Calculated properties

With rev-vdW-DF2, we obtain for VReS2Te2 in No. 187 ((0001) plane strained biaxially by +1.5%) an electronic density of states near the Fermi level (within about 0.2 eV) of 0.754 states/eV per atom, a strain energy of 4.436 meV atom⁻¹ and an avg. in-plane stress (+ = tension) of 2.044 GPa.